HgCl2 (Pnma) by r²SCAN+rVV10 → D_calc 5.70 g/cc, cohesive energy per atom 1.97 eV atom⁻¹; vs expt.: density 5.44 g/cm³ (293 to 298 K), cohesive energy 529 kJ/mol (298 K)
RbMnCrF6 (P42/mmc) by DFT (PBE) → D_calc 3.72 g/cc, formation energy with respect to competing phases 16 meV atom⁻¹, cohesive energy per atom 4.35 eV atom⁻¹; vs expt.: RbMnCrF6 (cubic, Fd-3m): density 3.76 g/cm³ (pycnometry)